Computed values

(11-20) AgCl surface (No. 160), film thickness 6.3 Å | DFT-HSE06 | electron affinity 4.09 eV [measured: AgCl (Fm-3m): electron affinity 3 eV]
Hf3PtS8 (P2/m), sheet, 2 layers | rVV10 | electron affinity 5.31 eV
Bi2Sb4Se3Te6 (Cm), sheet, 1 layer | r2SCAN+D3(BJ)-ATM (remark: doubtful) | electron affinity 4.35 eV
(11-20) AgInTe<sub>2</sub> surface (No. 156), film thickness 6.8 Å | DFT (LDA) | electron affinity 4.55 eV
GaN, (110) film, about 8 Å thick | HSEsol | electron affinity 4.91 eV
(100) FrRb<sub>4</sub>H<sub>5</sub> surface (No. 71), film thickness 8.5 Å | DFT-PBEsol | electron affinity 0.88 eV
(001) ordered Rb<sub>0.8</sub>K<sub>0.2</sub>I surface (No. 139), film thickness 18.1 Å | N12 | electron affinity 1.52 eV
geikielite (MgTiO3) (R-3), (10-11) surface, 8.3 Å film | DFT-PBEsol | electron affinity 2.81 eV
(100) RaAgSF surface (No. 129), film thickness 6.4 Å | DFT-HSE06 | electron affinity 1.93 eV
LaCoN3 (P-1), (100) surface, 4.0 Å film | DFT-r2SCAN | electron affinity 2.52 eV
Pb4SnSSe4 (I4/m), (100) surface, 19.1 Å film | N12-SX | electron affinity 3.23 eV
Ga6Te5Se (Cm), sheet, 2 layers | TASK (remark: doubtful) | electron affinity 2.98 eV
Hf<sub>2</sub>ZrS<sub>4</sub>Se<sub>2</sub> (No. 8), 2D form, 2 ML | DFT-PBEsol | electron affinity 5.21 eV
(110) Mg<sub>3</sub>BN<sub>3</sub> surface (No. 123), film thickness 10.9 Å | HSE12s | electron affinity 2.77 eV
(001) RbBS<sub>3</sub> surface (No. 14), film thickness 5.6 Å | WC | electron affinity 2.34 eV
(101) Mg<sub>2</sub>GeSe<sub>4</sub> surface (No. 121), film thickness 10.5 Å | TASK | electron affinity 3.78 eV
(11-20) ordered Sn<sub>0.25</sub>Ge<sub>0.75</sub>Se<sub>0.75</sub>Te<sub>0.25</sub> surface (No. 160), film thickness 10.1 Å | DFT-r2SCAN | electron affinity 4.08 eV
(010) Al<sub>2</sub>O<sub>3</sub> surface (No. 15), film thickness 8.6 Å | TASK | electron affinity 1.28 eV [measured: Al2O3 (amorphous): electron affinity 3 eV]
(100) In<sub>3</sub>GaAl<sub>2</sub>N<sub>6</sub> surface (No. 5), film thickness 9.9 Å | DFT-PBEsol | electron affinity 4.45 eV
Cu2InAlSe4 (I-42m), (100) surface, 8.5 Å film | vdW-DF2 | electron affinity 4.56 eV
(11-20) CsScCdBr<sub>6</sub> surface (No. 149), film thickness 3.5 Å | DFT-r2SCAN | electron affinity 3.07 eV
Al1 Ga1 Se4 Sr1 (P4/nbm, tetragonal), (100) surface, slab thickness = 15.3 Å | TASK | electron affinity 3.40 eV
In<sub>2</sub>Sb<sub>4</sub>Te<sub>9</sub> (No. 8), 2D form, 1 ML | rev-vdW-DF2 (remark: doubtful) | electron affinity 4.78 eV
(010) KAlTi<sub>2</sub>O<sub>6</sub> surface (No. 15), film thickness 11.4 Å | DFT-PBEsol | electron affinity 2.88 eV